DFT results

InGaZnO4 in the amorphous state, In atom (with a share of the trapped electrons; neighbours O at 2.14, 2.22, 2.24, 2.41 and 2.47 Å; nearest metal Zn at 2.61 Å; 2.01 Å from the defect) at an O vacancy holding one H (charge -1; as H on metal; the missing O was bonded to 3 In and 1 Zn; nearest metals Zn at 1.7 Å, In at 2.0 Å, In at 2.3 Å, In at 2.3 Å and Zn at 3.0 Å)
functional: r2SCAN
remark: a learned potential made the glass; it may ionize in a larger cell; metals trap two of the electrons, and in HSE06 such forms are almost never as stable as charge +1
increase in s-electron count within the atomic sphere relative to the same atom without the defect: 0.14